Simulation summary

crystal & space group & case & theory & surface formation energy [J/m²] \\
\hline
ScHfOs2 & Fm-3m & (331) surface & PBEsol & 2.8 \\
Ba2C3 & C2/m, monoclinic & (11-1) face & r2SCAN+rVV10 & 0.7 \\